First-principles data

Calculations on rhombohedral AlSnF6 (R-3, #148) with r2SCAN meta-GGA yield a volume per atom of 13.0 Å^3/atom.
With r2SCAN+rVV10, we obtain for RbCaSb (P63/mmc) a volume per atom of 33.2 Å^3/atom.